Calculated properties

- Al-Zr compound Al3Zr (#139), free-standing (001) nanofilm (thickness 3.66 nm), D0₂₃ structure, 25 atomic layers, Al-terminated on both faces with the cut 2.14 Å above the next Al/Zr layer, 300 K, current along [010]: r2SCAN meta-GGA (remark: not checked against measurements) ballistic conductance per width (Fermi level shifted by -0.2 eV) 19.0 G₀/nm, ballistic conductance per width (Fermi level shifted by -0.1 eV) 19.8 G₀/nm, ballistic conductance per width (Fermi level shifted by +0.1 eV) 21.2 G₀/nm, ballistic conductance per width (Fermi level shifted by +0.2 eV) 22.4 G₀/nm